Simulation summary

Compound & Symmetry & Method & Pressure coefficient of the highest-frequency mode [cm-1/GPa] & Mode Grüneisen parameter γ(ω$_{max}$) & γ$_{min}$ for phonon modes with ω ≥ 50 cm-1 & Bulk modulus [GPa] \\
\hline
niobium gallium carbide MAX phase & No. 194 & DFT-r2SCAN & 3.5 & 1.01 & 0.85 & 186 \\
tetragonal Li$_{2}$PdH$_{2}$ & No. 139 & DFT-r2SCAN & 16.9 & 0.44 & 0.23 & 47 \\
orthorhombic LaSn$_{2}$ & No. 65 & DFT-r2SCAN & 0.9 & 0.20 & 0.2 & 44 \\
orthorhombic Sn(SCN)F & No. 62 & r2SCAN+rVV10 & 6.5 & 0.05 & -0.3 & 16 \\